First-principles data

DFT-r2SCAN run on Si (Fd-3m), (210) surface, 18.2 Å slab, with a stepped cut in a cell of 6.66 × 10.18 Å at 103°, for the Si atom 0.31 Å below the outermost atom finished: Bader charge = 0.22 e, shortest Si-Si distance = 2.281 Å